DFT results

TaNbC2 (space group P-6m2) by GGA-PBEsol => DOS near E<sub>F</sub> (about ±0.4 eV) 0.228 states/eV per atom
MoAl<sub>5</sub> (space group P-1, triclinic), point defect Cd<sub>Al</sub> (next to 9 Al and 3 Mo), 1 in 30 by r2SCAN+D3(BJ)-ATM => DOS near E<sub>F</sub> (about ±0.4 eV) 0.204 states/eV per atom
NiAgIn4 (space group I422) by r2SCAN meta-GGA => DOS near E<sub>F</sub> (about ±0.4 eV) 0.443 states/eV per atom, E<sub>mix</sub> (ref. AgIn<sub>2</sub> and NiIn<sub>2</sub>, both I4/mcm) 54.45 meV atom⁻¹
AgAl (space group R-3m, rhombohedral) by DFT-LDA => DOS near E<sub>F</sub> (about ±0.4 eV) 0.330 states/eV per atom
delta-Pd<sub>2</sub>Al<sub>3</sub>, point defect Ga<sub>Al</sub> (6-fold site), 1 in 18 by GGA-PBE => DOS near E<sub>F</sub> (about ±0.4 eV) 0.246 states/eV per atom
TaMoS2Se2 (space group P-6m2), I substituting for Se, 1 in 8 by r2SCAN meta-GGA => DOS near E<sub>F</sub> (about ±0.4 eV) 0.294 states/eV per atom
monoclinic Ta2WMoP4 (space group Cm, No. 8), As substituting for P (As_P) (next to 2 Mo and 4 Ta), 12.5% As doping by GGA-PBEsol => DOS near E<sub>F</sub> (about ±0.4 eV) 0.404 states/eV per atom
Ti<sub>2</sub>Mo<sub>5</sub> (space group Fmmm, orthorhombic), point defect Ta<sub>Mo</sub> (next to 6 Mo and 2 Ti), 20% Ta by r2SCAN meta-GGA => DOS near E<sub>F</sub> (about ±0.4 eV) 0.900 states/eV per atom
Ca<sub>3</sub>Cu<sub>2</sub>O<sub>4</sub>Cl<sub>2</sub> (space group I4/mmm, tetragonal) by r2SCAN+D4 => DOS near E<sub>F</sub> (about ±0.4 eV) 0.135 states/eV per atom
Si5GeSn4 (space group R3m), P substituting for Si (site 4 of 5), 6.67% P by GGA-PBE (remark: doubtful) => DOS near E<sub>F</sub> (about ±0.4 eV) 0.145 states/eV per atom
In<sub>4</sub>Sb<sub>3</sub>N (space group P-43m, cubic) by rev-vdW-DF2 => DOS near E<sub>F</sub> (about ±0.4 eV) 0.442 states/eV per atom
Pb<sub>2</sub>Ge<sub>2</sub>S<sub>3</sub>Te<sub>3</sub> (space group Cm, monoclinic) by DFT-LDA => DOS near E<sub>F</sub> (about ±0.4 eV) 0.450 states/eV per atom
Li<sub>2</sub>AgSn (space group Fm-3m, cubic), point defect Pb<sub>Sn</sub>, 1 in 8 by GGA-PBEsol => DOS near E<sub>F</sub> (about ±0.4 eV) 0.276 states/eV per atom
RuIrO<sub>4</sub> (space group Cmmm, orthorhombic), point defect Cl<sub>O</sub> (next to 2 Ir and 1 Ru), under -1.5% of biaxial strain in the (100) plane ({110} on the underlying tetragonal axes), 1 in 16 by GGA-PBEsol => DOS near E<sub>F</sub> (about ±0.4 eV) 0.507 states/eV per atom
NbMoO4, sheet by GGA-PBEsol (remark: doubtful) => DOS near E<sub>F</sub> (about ±0.4 eV) 0.310 states/eV per atom
W<sub>2</sub>TiVS<sub>5</sub>Te<sub>3</sub> (space group Cm, monoclinic) by DFT-LDA (remark: doubtful) => DOS near E<sub>F</sub> (about ±0.4 eV) 0.516 states/eV per atom
NbWSe<sub>4</sub> (space group P-6m2, hexagonal) by r2SCAN+rVV10 => DOS near E<sub>F</sub> (about ±0.4 eV) 0.381 states/eV per atom
Ga<sub>3</sub>Al<sub>2</sub>InSb<sub>6</sub> (space group Cm, monoclinic) by GGA-PBEsol (remark: doubtful: the cells may differ in a second way, such as a distortion that only some of them made, so their differences needn't come from the stated change) => DOS near E<sub>F</sub> (about ±0.4 eV) 0.398 states/eV per atom
ZrTi3N4 (space group Pm-3m), V substituting for Zr, 1 in 4 by r2SCAN meta-GGA => DOS near E<sub>F</sub> (about ±0.4 eV) 0.424 states/eV per atom
Ti4Si3Ge (space group P2/m), neutral Si vacancy (site 2 of 3), 32-atom cell by GGA-PBEsol => DOS near E<sub>F</sub> (about ±0.4 eV) 0.664 states/eV per atom
RuTaO<sub>4</sub> (space group Cmmm, orthorhombic) by DFT-LDA => DOS near E<sub>F</sub> (about ±0.4 eV) 0.617 states/eV per atom
TaMoSe<sub>3</sub>Te (space group P3m1, trigonal), point defect Te<sub>Se</sub><sup>×</sup> (site 3 of 3), 24-atom cell by r2SCAN meta-GGA (remark: doubtful) => DOS near E<sub>F</sub> (about ±0.4 eV) 0.380 states/eV per atom
CuNiSe2 (space group P3m1), neutral Se-on-Cu antisite (site 1 of 3), 36-atom cell by GGA-PBEsol => DOS near E<sub>F</sub> (about ±0.4 eV) 0.532 states/eV per atom
Hf3Ta2C5 (space group Immm), B substituting for C (next to 2 Hf and 4 Ta), 20% B by GGA-PBEsol => DOS near E<sub>F</sub> (about ±0.4 eV) 0.226 states/eV per atom
ZrHfCN (space group R3m, rhombohedral) by DFT-LDA => DOS near E<sub>F</sub> (about ±0.4 eV) 0.243 states/eV per atom
NbW<sub>2</sub>MoSe<sub>8</sub> (space group P3m1, trigonal), point defect Sb<sub>W</sub> (site 2 of 2), 1 in 8 by r2SCAN+D3(BJ) (remark: doubtful) => DOS near E<sub>F</sub> (about ±0.4 eV) 0.277 states/eV per atom
MnCoNi<sub>6</sub> (space group P4/mmm, tetragonal), point defect Vac<sub>Ni</sub><sup>×</sup> (next to 4 Co and 8 Ni), 32-atom cell by GGA-PBEsol => DOS near E<sub>F</sub> (about ±0.4 eV) 1.206 states/eV per atom, spin polarisation in the vicinity of the Fermi level -43.17 %, total magnetization of the cell 34.66 Bohr magnetons, max. atomic spin moment m<sub>s</sub> 3.255 Bohr magnetons
MgCu2-type ScNi<sub>2</sub> by revTPSS => DOS near E<sub>F</sub> (about ±0.4 eV) 0.780 states/eV per atom
ZrTaSi<sub>4</sub> (space group Pm, monoclinic) by SCAN => DOS near E<sub>F</sub> (about ±0.4 eV) 0.383 states/eV per atom
TiW (space group Pm-3m, cubic) by GGA-PBE => DOS near E<sub>F</sub> (about ±0.4 eV) 1.430 states/eV per atom
Li<sub>2</sub>AgBi (space group F-43m, cubic) by r2SCAN meta-GGA => DOS near E<sub>F</sub> (about ±0.4 eV) 0.048 states/eV per atom
AgSnSe<sub>2</sub> (space group R-3m, rhombohedral), point defect Pb<sub>Sn</sub>, 25% Pb by GGA-PBEsol => DOS near E<sub>F</sub> (about ±0.4 eV) 0.331 states/eV per atom